BaYSe₂F (No. 123), valence-band holes | HSE06 + SOC | Seebeck coefficient α for a doping density of 1e+18/cm³ at 300 K: 424 μV/K | Seebeck coefficient α for a doping density of 1e+19/cm³ at 300 K: 232 μV/K | Seebeck coefficient α for a doping density of 1e+20/cm³ at 300 K: 84 μV/K | Seebeck coefficient α for a doping density of 1e+21/cm³ at 300 K: 50 μV/K
InGa₂As₃ (No. 9), valence-band holes | r2SCAN + SOC (remark: The undoped crystal's own electrons and holes change the coefficient by 10 μV/K or more up to 10¹⁸ per cm³ at 900 K, and the second set's often at heavier doping and lower temperature too. Those values hang on the gap, and on giving electrons and holes the same relaxation time. r2SCAN usually makes a gap too narrow. HSE06 gives these bands a gap of 0.91 eV) | Seebeck coefficient α for a doping density of 1e+18/cm³ at 300 K: 437 μV/K | Seebeck coefficient α for a doping density of 1e+19/cm³ at 300 K: 247 μV/K | Seebeck coefficient α for a doping density of 1e+20/cm³ at 300 K: 100 μV/K | Seebeck coefficient α for a doping density of 1e+21/cm³ at 300 K: 39 μV/K